[r2SCAN0] DyTiSbO6 in P312 (remark: 4f moments left out): magnetic moment = 0.00 μ_B/atom
[r2SCAN] TiAl3 in I4/mmm: mean atomic volume = 15.6 A^3/atom
[HSE06, of the electrons alone, at long wavelengths] ScAlCO in P6_3mc, No. 186: RI = 2.528, birefringence δ = 0.332
[r2SCAN+rVV10] Sc3Pt2 in P-3m1, No. 164: magnetic moment = 0.00 μ_B/atom
[linear response in r2SCAN] Er2NiS in Cmcm, No. 63: electron-phonon coupling constant λ = 0.57
[HSE06+D3] Lu2TiO5 in Cmcm, No. 63: calculated Eg = 4.92 eV
[r2SCANh] AlTa2O6 in Cmmm: magnetic moment = 0.00 μ_B/atom
[GW (G0W0@r2SCAN)] wurtzite magnesium selenide, start: r²SCAN: calculated Eg = 4.61 eV; vs observed: MgSe (zincblende, F-43m): band gap 4.0 eV
[r2SCAN] CdBeGe2N4 in I-4, No. 82: shear modulus of elasticity = 99 GPa, modulus of elasticity in tension = 251 GPa
[r2SCAN] Hf2CBi in P6_3/mmc, No. 194, (0001) face: surface energy per unit area = 0.85 J/m2
[HSE06] RbSr2BiO5 in P21/c: HSE06 frequency of the most intense IR mode = 267 cm-1, IR intensity of the strongest mode (HSE06) = 733 km/mol per formula unit, volume-normalised total infrared band strength at the HSE06 level = 28.69 km/mol per Å³, fraction of the total IR intensity in the strongest line (HSE06) = 15 %, highest zone-centre vibrational wavenumber from HSE06, excluding the LO shift = 611 cm-1
[r2SCAN+rVV10] Al2TeS2 in I41md: mean atomic volume = 25.2 A^3/atom
[an optimally tuned hybrid (PBE-based, with a spin-orbit correction)] chalcopyrite CuBSe2: calculated Eg^dir − Eg (optimally tuned hybrid) = 0.00 eV
[Boltzmann equation in r2SCAN] AgZn2InTe4 in I-4, No. 82, temperature: 300: isotropic average of the lattice thermal conductivity tensor at room temperature (Boltzmann transport, r2SCAN meta-GGA) = 3.82 W/(m K), lattice thermal conductivity along the least conductive direction at room temperature (r2SCAN) = 3.77 W/(m K), κph anisotropy (most conductive over least conductive direction) at room temperature in r2SCAN = 1.02, mean fractional phonon linewidth ⟨Γ/ω⟩ at room temperature from r²SCAN = 1.6 %, proportion of κL due to wave-like phonon tunnelling at room temperature (Boltzmann equation, r2SCAN) = 2.24 %
[r2SCAN's bands fitted to HSE06's (with spin-orbit coupling)] MgBeSn2P4 in I-4, No. 82, temperature: 600, bands: hse06, doping: 19: bandgap of the input band structure (HSE06 with spin-orbit coupling, negative if the bands overlap) = 1.86 eV
[r2SCAN] Zr2Ni2Pd in Immm, No. 71: bulk modulus B = 158 GPa